compound  system  functional  remark  standard reduction potential vs SHE [V]
reduction half-reaction [TiF3(H2O)3]⁺ + e⁻ → [TiF3(H2O)3] in water  -  r2SCAN-D4/SMD//B3LYP-D4 with 12 explicit outer waters  the method's mean absolute error on like measurements is 0.30 V  -0.43
2H⁺/2e⁻ reduction of [GeF2(OH)3]⁻ to [GeF2(OH)]⁻ and 2 H2O in water  -  LC-ωPBE-D3(BJ)/SMD//B3LYP-D4 with no outer waters  the same calculation in ωB97M-V/SMD missed its lab check; the method's mean absolute error on like measurements is 0.44 V  -0.23
aqueous [WOCl(OH)2(H2O)2] + H⁺ + e⁻ ⇌ [WCl(OH)3(H2O)2]  -  LC-ωPBE-D3(BJ)/SMD//B3LYP-D4 with no outer waters  the same calculation in ωB97M-V/SMD missed its lab check; the method's mean absolute error on like measurements is 0.44 V  -0.51
the aqueous half-reaction [WOF4(H2O)]⁻ + H⁺ + e⁻ ⇌ [WF4(OH)(H2O)]⁻  -  ωB97M-V/SMD//B3LYP-D4 with no outer waters  this method missed its lab check; the method's mean absolute error on like measurements is 0.49 V  -0.87
the aqueous half-reaction [TiOCl2(OH)(H2O)2]⁻ + H⁺ + e⁻ ⇌ [TiCl2(OH)2(H2O)2]⁻  -  ωB97M-V/C-PCM//B3LYP-D4 with no outer waters  the same calculation in ωB97M-V/SMD missed its lab check  -0.04
the aqueous half-reaction [Ce(C2H6O7P2)(H2O)7]²⁺ + e⁻ ⇌ [Ce(C2H6O7P2)(H2O)6]⁺ + H2O  ligand, in any protonation state: 1-hydroxyethane-1,1-diphosphonate  LC-ωPBE-D3(BJ)/SMD//B3LYP-D4 with no outer waters and a literature proton hydration energy  the same calculation in ωB97M-V/SMD missed its lab check; the method's mean absolute error on like measurements is 0.44 V  2.50
aqueous [TiF2(OH)2(H2O)2] + H⁺ + e⁻ ⇌ [TiF2(OH)(H2O)3]  -  ωB97M-V/C-PCM//B3LYP-D4 with no outer waters  the same calculation in ωB97M-V/SMD missed its lab check  -0.27